Within DFT-PBE, B2 MgSc is found to have a second-order elastic constant C44 of 54.18 GPa, an orientationally averaged unscreened plasma frequency of 4.268 eV, a ⟨ρλ⟩ (orientational average) of 10.04 10⁻¹⁶ Ω m², a Poisson's ratio (Hill) of 0.253, a polycrystalline P-wave velocity of 6.016 km/s and a transverse sound velocity vt of the polycrystalline aggregate of 3.458 km/s.
BiSbTe3 [Cm] was studied in PBE+D3(BJ), where its volume equals 32.6 A^3/atom.